DFT results

r²SCAN+rVV10 run on hydroxylated monoclinic HfO2(-111), with 2.3 terminal OH and 2.3 bridging OH per nm², reaction O-H* + O-Sn(NMe2)3* → (O)2Sn(NMe2)2* + HNMe2 (later ligand exchange; following O-H* + Sn(NMe2)4 → O-Sn(NMe2)3* + HNMe2; the grafted Sn is bonded to two O of the surface), 1.31 nm² cell (remark: not checked against measurements; other bonds change too) finished: energy of reaction to the separated products = 1.86 eV, product desorption energy = 1.12 eV
rev-vdW-DF2//r²SCAN+rVV10 run on 2×1-reconstructed Ge(001), otherwise H-terminated, reaction I* + H* → HI(g) (recombinative desorption) at facing atoms of two dimer rows (Ge-I and Ge-H), lateral cell area of 2.56 nm² (remark: not checked against measurements) finished: energy of reaction to the separated products = 2.50 eV
PBE0-D3(BJ) on r²SCAN+rVV10 geometries run on silicon-rich hydrogenated amorphous silicon nitride (SiN:H) with 13% H (modelled as Si52N56H16), reaction Si-H + NH3 → Si-NH2 + H2 of one molecule with one Si-H bond, at one 1.49 Å bond picked as typical, with the attacked Si bonded to 1 H, 2 N and 1 Si, and the leaving H to 1 Si (remark: the same calculation in r2SCAN+rVV10 missed its lab check on reaction energies; the glass is a bond-switching model) finished: E(reacted glass) + E(gas-phase by-product) − E(pristine glass) − E(gas-phase reactant) = -0.57 eV
optB88-vdW//rev-vdW-DF2 run on surface step SiH₃Cl* → SiH₂Cl* + H* on the Si-terminated (011) facet of MnP-structured RhSi (axis convention b < a < c) at 12.6 Si/nm² precoverage, lateral cell area: 1.58 nm² (remark: not checked against measurements; the search may have missed a lower arrangement of the layer) finished: ΔE_rxn (species adsorbed separately) = -0.73 eV